Calculated properties

* hexagonal GaN (space group P6_3mc), slip by 1/3[1-100] on the (0001) plane, glide-set plane, 2% in-plane biaxial compression: r²SCAN (remark: not checked against measurements) γus (normal relaxation only) 2118 mJ/m², fractional slip displacement at the energy maximum, relaxed only along the plane normal 0.5, ideal shear strength (atoms relaxed only normal to the slip plane) 37.72 GPa, generalized stacking fault energy (GSFE) at the end of the slip path, relaxed only normal to the fault plane 46.0 mJ/m²
* cubic Si (space group Fd-3m), slip by 1/6[11-2] on the (111) plane, glide set, p = 2×10²⁰ cm⁻³: HSE06 on r²SCAN geometries (remark: not checked against measurements) γus (normal relaxation only) 1916 mJ/m², generalized stacking fault energy (GSFE) at the end of the slip path, relaxed only normal to the fault plane 48.2 mJ/m²
* cubic AlSb (space group F-43m), slip by 1/6[11-2] on the (111) plane, glide set, εzz = +3% with z normal to the slip plane, energies as enthalpies at the resulting constant σzz: r²SCAN (remark: not checked against measurements) γus (normal relaxation only) 1047 mJ/m², fractional slip displacement at the energy maximum, relaxed only along the plane normal 0.5, ideal shear strength (atoms relaxed only normal to the slip plane) 13.74 GPa, generalized stacking fault energy (GSFE) at the end of the slip path, relaxed only normal to the fault plane 24.3 mJ/m²
* cubic InP (space group F-43m), slip by 1/6[11-2] on the (111) plane, glide set, εzz = +3% with z normal to the slip plane, energies as enthalpies at the resulting constant σzz: r²SCAN (remark: not checked against measurements) γus (normal relaxation only) 1008 mJ/m², fractional slip displacement at the energy maximum, relaxed only along the plane normal 0.5, ideal shear strength (atoms relaxed only normal to the slip plane) 13.67 GPa, generalized stacking fault energy (GSFE) at the end of the slip path, relaxed only normal to the fault plane 19.4 mJ/m²